Simulation summary

formula, space group, theory, calculated band gap [eV]
MgBeZn2S4, R3m, HSE06, 3.88
Mg₂Al₂S₂Se₃, P3̄m1, HSE06+D3, 2.44